We ran r²SCAN on NbNiCu (Imm2) and found that its bare plasma frequency ωpl is 5.26 eV, its RMS Fermi velocity is 5.11 ×10⁵ m/s, its λ × ρ0 is 9.87 ×10⁻¹⁶ Ω m², its smallest principal plasma frequency is 3.76 eV, its ωp,max is 6.95 eV and its electrical resistivity times electron mean free path (ρ·λ) for transport along the best axis is 6.31 ×10⁻¹⁶ Ω m².

When V3RuIr6 (No. 11) is calculated with r²SCAN, the bare plasma frequency ωpl is 3.13 eV, the RMS Fermi velocity is 3.07 ×10⁵ m/s, the λ × ρ0 is 17.5 ×10⁻¹⁶ Ω m², the smallest principal plasma frequency is 2.83 eV, the ωp,max is 3.66 eV and the electrical resistivity times electron mean free path (ρ·λ) for transport along the best axis is 13.3 ×10⁻¹⁶ Ω m².

We ran r²SCAN on Ti13In3 (No. 38) and found that its bare plasma frequency ωpl is 1.27 eV, its RMS Fermi velocity is 1.29 ×10⁵ m/s, its λ × ρ0 is 43.9 ×10⁻¹⁶ Ω m², its smallest principal plasma frequency is 1.16 eV, its ωp,max is 1.35 eV and its electrical resistivity times electron mean free path (ρ·λ) for transport along the best axis is 40.6 ×10⁻¹⁶ Ω m².

We ran r²SCAN on BiZrGe2O8 (No. 119) and found that its bare plasma frequency ωpl is 2.40 eV, its RMS Fermi velocity is 3.71 ×10⁵ m/s, its λ × ρ0 is 33.8 ×10⁻¹⁶ Ω m², its smallest principal plasma frequency is 0.31 eV, its ωp,max is 2.93 eV and its electrical resistivity times electron mean free path (ρ·λ) for transport along the best axis is 22.7 ×10⁻¹⁶ Ω m².

We ran r²SCAN on ScNiZnIn (No. 216) and found that its bare plasma frequency ωpl is 4.31 eV, its RMS Fermi velocity is 5.16 ×10⁵ m/s and its λ × ρ0 is 14.1 ×10⁻¹⁶ Ω m².

We ran r2SCAN+rVV10 on Ba3Mg2Sb4 (No. 12) and found that its bare plasma frequency ωpl is 0.80 eV, its RMS Fermi velocity is 2.93 ×10⁵ m/s, its λ × ρ0 is 247 ×10⁻¹⁶ Ω m², its smallest principal plasma frequency is 0.23 eV, its ωp,max is 1.08 eV and its electrical resistivity times electron mean free path (ρ·λ) for transport along the best axis is 144 ×10⁻¹⁶ Ω m².

When CaLa2In3 (No. 164) is calculated with r²SCAN, the bare plasma frequency ωpl is 3.11 eV, the RMS Fermi velocity is 4.32 ×10⁵ m/s, the λ × ρ0 is 23.8 ×10⁻¹⁶ Ω m², the smallest principal plasma frequency is 3.09 eV, the ωp,max is 3.12 eV and the electrical resistivity times electron mean free path (ρ·λ) for transport along the best axis is 23.3 ×10⁻¹⁶ Ω m².

We ran r²SCAN on Mg2CuZn2 (Pmmn) and found that its bare plasma frequency ωpl is 6.61 eV, its RMS Fermi velocity is 9.88 ×10⁵ m/s, its λ × ρ0 is 11.8 ×10⁻¹⁶ Ω m², its smallest principal plasma frequency is 5.85 eV, its ωp,max is 7.57 eV and its electrical resistivity times electron mean free path (ρ·λ) for transport along the best axis is 9.26 ×10⁻¹⁶ Ω m².

When Ca2Pd3GaGe4 (No. 115) is calculated with r²SCAN, the bare plasma frequency ωpl is 5.01 eV, the RMS Fermi velocity is 6.70 ×10⁵ m/s, the λ × ρ0 is 13.6 ×10⁻¹⁶ Ω m², the smallest principal plasma frequency is 3.77 eV, the ωp,max is 5.53 eV and the electrical resistivity times electron mean free path (ρ·λ) for transport along the best axis is 11.4 ×10⁻¹⁶ Ω m².

When Ni5Cu2Zn (I4/mmm) is calculated with r²SCAN, the bare plasma frequency ωpl is 4.78 eV, the RMS Fermi velocity is 3.68 ×10⁵ m/s, the λ × ρ0 is 9.76 ×10⁻¹⁶ Ω m², the smallest principal plasma frequency is 4.55 eV, the ωp,max is 4.90 eV and the electrical resistivity times electron mean free path (ρ·λ) for transport along the best axis is 9.04 ×10⁻¹⁶ Ω m².

We ran r²SCAN on Ca6Au5Sn (Immm) and found that its bare plasma frequency ωpl is 4.59 eV, its RMS Fermi velocity is 6.43 ×10⁵ m/s, its λ × ρ0 is 16.1 ×10⁻¹⁶ Ω m², its smallest principal plasma frequency is 4.34 eV, its ωp,max is 4.73 eV and its electrical resistivity times electron mean free path (ρ·λ) for transport along the best axis is 15.1 ×10⁻¹⁶ Ω m².

When Sc2IrPdIn4 (No. 38) is calculated with r²SCAN, the bare plasma frequency ωpl is 3.71 eV, the RMS Fermi velocity is 4.59 ×10⁵ m/s, the λ × ρ0 is 17.4 ×10⁻¹⁶ Ω m², the smallest principal plasma frequency is 3.08 eV, the ωp,max is 4.33 eV and the electrical resistivity times electron mean free path (ρ·λ) for transport along the best axis is 13.4 ×10⁻¹⁶ Ω m².

When Pd2Cu2Zn7 (No. 44) is calculated with r²SCAN, the bare plasma frequency ωpl is 6.88 eV, the RMS Fermi velocity is 9.53 ×10⁵ m/s, the λ × ρ0 is 10.4 ×10⁻¹⁶ Ω m², the smallest principal plasma frequency is 6.35 eV, the ωp,max is 7.74 eV and the electrical resistivity times electron mean free path (ρ·λ) for transport along the best axis is 8.60 ×10⁻¹⁶ Ω m².

When Ti4ZnC2 (No. 63) is calculated with r²SCAN, the bare plasma frequency ωpl is 3.12 eV, the RMS Fermi velocity is 3.16 ×10⁵ m/s, the λ × ρ0 is 16.7 ×10⁻¹⁶ Ω m², the smallest principal plasma frequency is 2.30 eV, the ωp,max is 4.25 eV and the electrical resistivity times electron mean free path (ρ·λ) for transport along the best axis is 9.39 ×10⁻¹⁶ Ω m².

When La4Ni3Pb4 (No. 146) is calculated with r²SCAN, the bare plasma frequency ωpl is 1.63 eV, the RMS Fermi velocity is 1.92 ×10⁵ m/s, the λ × ρ0 is 38.7 ×10⁻¹⁶ Ω m², the smallest principal plasma frequency is 1.59 eV, the ωp,max is 1.72 eV and the electrical resistivity times electron mean free path (ρ·λ) for transport along the best axis is 37.1 ×10⁻¹⁶ Ω m².

We ran r2SCAN+U on Cu2CoFe3(PO4)6 (No. 1) and found that its bare plasma frequency ωpl is 0.51 eV, its RMS Fermi velocity is 0.79 ×10⁵ m/s, its λ × ρ0 is 163 ×10⁻¹⁶ Ω m², its smallest principal plasma frequency is 0.31 eV, its ωp,max is 0.65 eV and its electrical resistivity times electron mean free path (ρ·λ) for transport along the best axis is 109 ×10⁻¹⁶ Ω m².